| Crystal | Symmetry | Method | Remark | Result |
|---|---|---|---|---|
| orthorhombic Ca4Pd4AlCd | #47 | PET-OMat-S (machine-learned potential) | - | mean atomic volume 22.8 Å^3/atom |
| Ta2WCo5 | Pmmm | WC | doubtful: it includes the strain energy of another functional's geometry | enthalpy of formation -0.14 eV atom⁻¹ |